Simulation summary

With PBEsol, we obtain for Si3Ge2Sn in P3m1 (at a (0001) biaxial strain of +1%, indices referred to the ordered structure's axes) a cell length a of 4.066 Å and a c of 9.810 Å. With PBE, we obtain for the Co-Tc compound CoTc in P4/mmm (remark: doubtful) an alloy formation energy referenced to the Fm-3m phases of technetium and cobalt of 8.572 meV atom⁻¹. Calculations on the Fe-Co-Pt compound Fe3Co2Pt in P2/m with PBE yield an electronic DOS in a window of about ±0.4 eV centered on the Fermi energy of 0.840 states/eV per atom, a near-EF spin polarization of -59.83 % and a largest on-site spin moment of 2.869 Bohr magnetons. Calculations on Mg2PBr (11-20) in R3m (film thickness 16.9 Å) with PBE+D3(BJ) yield an EA of 4.18 eV. With PBEsol, we obtain for the (010) surface of Fe3Co in Cmmm (5.9 Å film) a net spin moment of 2.37 μB per atom. Calculations on Sr5Si2Se in P4/mmm with PBEsol yield a cell length a of 4.627 Å and a c of 12.16 Å. Calculations on a 2D form of indium gallium telluride (In5GaTe6) with AM05 yield an EA of 3.73 eV. With r2SCAN, we obtain for the (010) face of hafnium zirconium titanium nitride (HfZrTiN3) in Imm2 (film thickness 8.9 Å) an electronic DOS in a window of about ±0.2 eV centered on the Fermi energy of 0.445 states/eV per atom. With PBE, we obtain for the Se_P defect in Nb3CP2 in R32 (sublattice concentration 1/8) (remark: doubtful) an electronic DOS in a window of about ±0.4 eV centered on the Fermi energy of 0.529 states/eV per atom. With PBE, we obtain for half-Heusler VCoSn in F-43m a cell volume per atom of 16.3 Å3/atom. With PET-OMat-S (machine-learned potential), we obtain for the (100) face of Ta-W-Mo compound TaW2Mo2 in C2/m (film thickness 6.5 Å) a surface formation energy of 3.41 J m-2. Calculations on TaIrSi2 in Pmn21 with PBEsol yield an electronic DOS in a window of about ±0.2 eV centered on the Fermi energy of 0.405 states/eV per atom.